Computed values

Formula	Case	Theory	Remark	Result
gaseous PGMEA⁺	doublet, rearranged, cation of: 1-methoxy-2-propyl acetate	ωB97X-D3(BJ)	-	zero-point energy correction 4.853 eV
gaseous LaO	name: lanthanum monoxide	ωB97X-D3(BJ)	-	zero-point energy correction 0.052 eV; harmonic wavenumber (ωe) 837 cm-1
gaseous PtO3	name: platinum trioxide	ωB97X-D3(BJ)	-	zero-point energy correction 0.218 eV
gaseous IrO4	name: iridium tetroxide	ωB97X-D3(BJ)	-	zero-point energy correction 0.333 eV; minimum harmonic frequency ω_min 213 cm-1; harmonic wavenumber of the highest-frequency mode 1025 cm-1
gaseous Ge(OMe)3⁻	singlet, anion of: trimethoxogermanium	ωB97X-D3(BJ)	-	zero-point energy correction 3.373 eV
gaseous La(OH)3⁻	doublet, anion of: trihydroxolanthanum	ωB97X-D3(BJ)	-	zero-point energy correction 0.946 eV; minimum harmonic frequency ω_min 108 cm-1; harmonic wavenumber of the highest-frequency mode 3994 cm-1
gaseous RhCl(CO)3	name: tricarbonylchlororhodium	ωB97X-D3(BJ)	-	zero-point energy correction 0.714 eV; minimum harmonic frequency ω_min 50 cm-1; harmonic wavenumber of the highest-frequency mode 2278 cm-1
gaseous CuCp(C2H4)⁻	doublet, rearranged, anion of: (cyclopentadienyl)(ethylene)copper	ωB97X-D3(BJ)	the ion is at best metastable	zero-point energy correction 3.575 eV
gaseous TaHCl	name: chlorohydridotantalum	ωB97X-D3(BJ)	a ground state's spin is unsure	zero-point energy correction 0.157 eV
gaseous RuClBr2⁺	triplet, cation of: dibromochlororuthenium	ωB97X-D3(BJ)	a ground state's spin is unsure	zero-point energy correction 0.089 eV
gaseous HfMeCl3	name: trichloro(methyl)hafnium	ωB97X-D3(BJ)	-	zero-point energy correction 1.038 eV; minimum harmonic frequency ω_min 93 cm-1; harmonic wavenumber of the highest-frequency mode 3121 cm-1
gaseous CHBrI2	name: bromodiiodomethane	ωB97X-D3(BJ)	-	zero-point energy correction 0.486 eV; minimum harmonic frequency ω_min 113 cm-1; harmonic wavenumber of the highest-frequency mode 3217 cm-1
gaseous Rh(OAc)3⁻	doublet, anion of: tris(acetato)rhodium	ωB97X-D3(BJ)	-	zero-point energy correction 4.198 eV
gaseous PH2I⁺	doublet, cation of: iodophosphine	ωB97X-D3(BJ)	-	zero-point energy correction 0.483 eV
gaseous BH2(OiPr)	name: isopropoxyborane	ωB97X-D3(BJ)	-	zero-point energy correction 3.290 eV
gaseous Ta(NEt2)⁻	quartet, anion of: (diethylamido)tantalum	ωB97X-D3(BJ)	-	zero-point energy correction 3.745 eV
gaseous Si(SiMe3)F2⁻	singlet, anion of: difluoro(trimethylsilyl)silicon	ωB97X-D3(BJ)	-	zero-point energy correction 3.150 eV
gaseous Zr(NMe2)2(OH)⁺	singlet, cation of: bis(dimethylamido)(hydroxo)zirconium	ωB97X-D3(BJ)	-	zero-point energy correction 4.849 eV
gaseous InMe2(CF3)⁻	doublet, anion of: dimethyl(trifluoromethyl)indium	ωB97X-D3(BJ)	-	zero-point energy correction 2.231 eV
gaseous GeF2Cl2⁻	doublet, anion of: dichlorodifluorogermane	ωB97X-D3(BJ)	-	zero-point energy correction 0.164 eV; minimum harmonic frequency ω_min 86 cm-1; harmonic wavenumber of the highest-frequency mode 643 cm-1
gaseous c-C3F6	name: hexafluorocyclopropane	ωB97X-D3(BJ)	-	zero-point energy correction 0.943 eV
gaseous TiCl4(CO)⁻	doublet, anion of: carbonyltetrachlorotitanium	ωB97X-D3(BJ)	-	zero-point energy correction 0.325 eV; minimum harmonic frequency ω_min 27 cm-1; harmonic wavenumber of the highest-frequency mode 2238 cm-1
gaseous GeCl(NMe2)⁻	doublet, anion of: chloro(dimethylamido)germanium	ωB97X-D3(BJ)	-	zero-point energy correction 2.238 eV
gaseous RuF(CO)3⁻	singlet, anion of: tricarbonylfluororuthenium	ωB97X-D3(BJ)	-	zero-point energy correction 0.722 eV; minimum harmonic frequency ω_min 57 cm-1; harmonic wavenumber of the highest-frequency mode 2086 cm-1
gaseous NF2Br⁺	doublet, cation of: bromodifluoroamine	ωB97X-D3(BJ)	-	zero-point energy correction 0.261 eV
gaseous CuO2	name: copper dioxide	ωB97X-D3(BJ)	a ground state's spin is unsure	zero-point energy correction 0.098 eV
gaseous Ga(OAc)⁺	doublet, cation of: (acetato)gallium	ωB97X-D3(BJ)	-	zero-point energy correction 1.397 eV; minimum harmonic frequency ω_min 54 cm-1; harmonic wavenumber of the highest-frequency mode 3215 cm-1
gaseous Y(OH)2⁻	singlet, anion of: dihydroxoyttrium	ωB97X-D3(BJ)	-	zero-point energy correction 0.626 eV; minimum harmonic frequency ω_min 100 cm-1; harmonic wavenumber of the highest-frequency mode 4020 cm-1
gaseous In(CH2Ph)Cl2⁻	doublet, anion of: (benzyl)dichloroindium	ωB97X-D3(BJ)	-	zero-point energy correction 3.259 eV
gaseous GaCpMe2⁺	doublet, cation of: (cyclopentadienyl)dimethylgallium	ωB97X-D3(BJ)	-	zero-point energy correction 4.207 eV
gaseous Nb(NtBu)H3	name: (tert-butylimido)trihydridoniobium	ωB97X-D3(BJ)	-	zero-point energy correction 3.993 eV
gaseous SiI(OMe)3⁺	doublet, cation of: iodotrimethoxysilane	ωB97X-D3(BJ)	-	zero-point energy correction 3.548 eV